Calculated properties

| compound | system | functional | d(Sc–N) for the bond to the leaving group [Å] | imaginary frequency magnitude [cm⁻¹] | d(Sc–O) of the forming bond [Å] | entering group–reaction centre–leaving group angle [°] |
|---|---|---|---|---|---|---|
| the first transition state in the aqueous cleavage of the Sc-N bond of ScF2(H2O)-NHSc(OH)2(H2O) (a cluster model of ScN) by H3PO4 | 3 further explicit waters, etchant at 1 mol/L, a path on which the metal first binds the new group; at this point: Sc-O forms | B3LYP-D4/C-PCM | 2.156 | 84 | 3.077 | 81 |